Simulation summary

ordered Hg0.5Zn0.5Br2, atomically thin sheet
functional: DFT-PBE
electron affinity (EA): 4.63 eV

GaVO4 (gallium vanadate) [Pmc2_1, #26], (001) biaxial strain, ε = -2%
functional: DFT-PBE
a-axis length: 2.826 Å
unit-cell parameter b: 4.795 Å
c-axis length: 9.956 Å
density ρ: 4.546 g/cm^3
mean NN distance: 1.871 Å
distance from oxygen to the closest atom in its first coordination shell: 1.807 Å

InB3N2As2 [R3m, #160], at p = 4 GPa
functional: GFN1-xTB (tight binding)
calculated band gap Eg: 0.00 eV

hexagonal diamond (carbon)
functional: PBEsol+D3
reciprocal of the direction-averaged inverse hole effective mass: 0.454 m₀
measured: C (diamond, Fd-3m): hole mass = 1.1 m_e (300 K)

Nb2Mo2CO3 [P3m1, #156], at the lattice parameters of Nb2Mo2CN3
functional: rev-vdW-DF2
DOS near EF (about ±0.2 eV): 0.678 states/eV per atom

MnFe2Ni9 [P4/mmm, #123]
functional: DFT-PBEsol
net magnetic moment μ: 1.20 μB/atom

IrCu [R-3m, #166], relaxed from the CuPt structure type
functional: DFT-r2SCAN
remark: doubtful: it includes the strain energy of another functional's geometry
E_form: 0.10 eV/atom

SrMg2P2 [P-3m1]
functional: WC
calculated direct band gap: 2.068 eV

low cristobalite (silica)
functional: DFT-r2SCAN
E_form: -3.01 eV/atom
measured: formation enthalpy = -907.8 kJ/mol, or -3.136 eV/atom (alpha cristobalite, 298 K)

ordered SnSi2.5Ge2.5C [R3m, #160]
functional: PET-MAD-S 1.6 (machine-learned potential)
E_form: 0.34 eV/atom

clinoenstatite (magnesium metasilicate) [P2_1/c, #14], [010]–[001] shear strain: +3.38%
functional: DFT-PBE
E_strained − E_unstrained: 2.840 meV atom⁻¹
shear component of the stress tensor: 2.490 GPa

GdNi2Ga10 [Cmcm, #63]
functional: PBE+U
net magnetic moment μ: 0.55 μB/atom

γ-Ca2SiO4 [Pnma]
functional: DFT (LDA)
calculated direct band gap: 4.182 eV

NaLaHf2O6 [I-42m, #121]
functional: DFT-PBEsol
reciprocal of the direction-averaged inverse hole effective mass: 1.134 m₀

CeTe3 (cerium tritelluride), atomically thin sheet, biaxially strained in plane by +1%
functional: DFT (LDA)
mean NN distance: 3.147 Å
height difference Δz between the highest and lowest atoms: 8.842 Å
distance from tellurium to the closest atom in its first coordination shell: 3.093 Å
maximum first-shell bond length around tellurium: 3.241 Å

Sb2PCl2I, atomically thin sheet
functional: DFT-PBEsol
ionization energy: 5.06 eV